DFT results

At the PET-OMAD-S (machine-learned potential) level, Hf4NbC3N2 (010) [Imm2, #44] (4.5 Å film) shows a γ_surf of 1.73 J m-2.
At the RPBE level, Al5P2As3 (11-20) [R3m, #160] (8.0 Å film) (remark: doubtful: it includes the strain energy of another functional's geometry) shows a γ_surf of 0.65 J m-2.
According to PBE, the (11-20) surface of GaVC2 [P3m1] (8.4 Å film) (remark: doubtful: it includes the strain energy of another functional's geometry) has a γ_surf of 1.31 J m-2.
At the LDA level, the (110) facet of zirconium titanium silicide ZrTiSi4 [F222, #22] (4.2 Å film) (remark: doubtful: it includes the strain energy of another functional's geometry) shows a γ_surf of 2.10 J m-2.
According to LDA, Na4ZrCO6 (100) [C2, #5] (14.0 Å film) (remark: doubtful: it includes the strain energy of another functional's geometry) has a γ_surf of 0.59 J m-2.
According to PBEsol, the (110) surface of CaGeN2 [I-42d] (5.7 Å film) has a γ_surf of 1.41 J m-2.
According to PBEsol, the (010) facet of chromium fluoride CrF2 [P2_1/c, #14] (11.6 Å film) has a γ_surf of 0.89 J m-2.
At the PBEsol level, Ga2AlP2As (11-20) [P3m1, #156] (9.8 Å film) shows a γ_surf of 0.84 J m-2.